First-principles data

Sc3InO in Pm-3m, (100) surface by r2SCAN → surface energy 1.24 J/m2
As1 Cu3 S1 Se3 in Cm, (2 2 -3)-oriented surface by r2SCAN → surface energy 0.30 J/m2